Computed values

Formula & Space group & System & Theory & Remark & Result \\
\hline
BaCF & C2/m & +4.5% [100]/[010] shear strain & DFT-HSE06 & - & mean distance to the closest neighbouring atom 2.188 angstrom; shortest C nearest-neighbour distance 1.251 angstrom; longest C bond length in the first coordination shell 1.251 angstrom \\
Ga$_2$CS & I$\bar{4}$2d & - & DFT-r2SCAN & doubtful & mean distance to the closest neighbouring atom 2.087 angstrom; lattice constant c 9.823 angstrom; average Ga-site bond length (2 nearest neighbors) 1.979 angstrom \\
ZnHf$_4$In$_5$ & P4/mmm & - & DFT-PBEsol & - & V/N 20.6 Å³ per atom \\
ordered As$_2$Te$_{1.5}$S$_{1.5}$ & Cm & +2.4% isotropic strain within the (001) plane & DD-r²SCANH & - & computed E$_g$ 0.94 eV \\
BaSiCl$_6$ & Fm$\bar{3}$m & - & DFT (LDA) & doubtful & m$_h$* (harmonic average over directions) 2.446 m_0 \\
Cd3Zn2S4Se & Imm2 & - & DFT-r2SCAN & - & V/N 19.3 Å³ per atom \\
WV$_4$C$_5$ & P3m1 & - & PBEsol+SOC & - & D(E) averaged from about 0.2 eV below to about 0.2 eV above E$_F$ 0.613 states/eV per atom \\
CoPt$_3$Ni$_2$Ta$_3$ & Imm2 & - & DFT-PBEsol & doubtful: the cell isn't fully relaxed & V/N 14.9 Å³ per atom \\
SrLaVO4 & Cmmm & - & DFT-r2SCAN & - & V/N 13.5 Å³ per atom \\
ordered Ta$_{0.8}$Nb$_{0.2}$C & I4/m & - & HISS & - & D(E) averaged from about 0.2 eV below to about 0.2 eV above E$_F$ 0.255 states/eV per atom \\
Na2MnS2 & Ibam & on the lattice of Na2CoS2 & DFT-PBEsol & - & D(E) averaged from about 0.2 eV below to about 0.2 eV above E$_F$ 0.299 states/eV per atom; spin polarization around the Fermi energy 21.69 %; Hill-averaged shear modulus G$_H$ 12.46 GPa; Hill Young's modulus E$_H$ 34.01 GPa; maximum atom-resolved spin moment 3.942 μB; Hill-averaged Poisson ratio 0.365 \\
Rh$_2$NiCuAl$_4$ & Amm2 & fixed Co$_2$NiCuAl$_4$ cell & DFT (LDA) & - & D(E) averaged from about 0.2 eV below to about 0.2 eV above E$_F$ 0.358 states/eV per atom \\
CsGa$_5$S$_8$ & C2/m & - & DFT-HSE06 & doubtful: it includes the strain energy of another functional's geometry & enthalpy of formation -0.80 eV atom⁻¹ \\
ordered ZnS$_{0.625}$Se$_{0.25}$Te$_{0.125}$ & P3m1 & +1.5% isotropic strain within the (0001) plane & LAK & - & median energy of optical transitions 6.457 eV \\
Lu$_2$C$_2$N$_4$O & C2/c & -1% isotropic strain within the (001) plane & DFT-HSE06 & - & V/N 11.2 Å³ per atom \\
Mo2IrCo5 & Amm2 & +2.25% shear strain between [010] and [100] & DFT-PBEsol & - & reflectance at 589 nm 65.96 %; real part of the complex refractive index at 193 nm 1.017 \\